When AuCaLiZr (F4̄3m) is calculated with DFT (PBEsol) (remark: without LO-TO splitting), the ω_max(Γ) is 324 1/cm.